Simulation summary

DFT-r2SCAN predicts that Ru₂GeSi (P2₁, no. 4) (+2.4% biaxial strain in the (010) plane, other dimensions held) has an energy relative to the unstrained cell of 19.59 meV/atom and a mean in-plane stress, positive in tension of 9.150 GPa.
PET-OMAD-S (machine-learned potential) predicts that intermetallic Sc₃Ni₂Cu (P-3m1, no. 164) (-2.4% biaxial strain in the (0001) plane) has an energy relative to the unstrained cell of 11.62 meV/atom and a mean in-plane stress, positive in tension of -5.076 GPa.